Simulation summary

Task: estimate the r²SCAN+U result for CaNiSnO(PO4)2 [Pnma].
Answer: Bader volume averaged over Ca sites 12.7 Å3, Bader volume averaged over Ni sites 9.2 Å3, Bader volume averaged over Sn sites 10.1 Å3, Bader volume averaged over P sites 2.8 Å3 and Bader volume averaged over O sites 15.4 Å3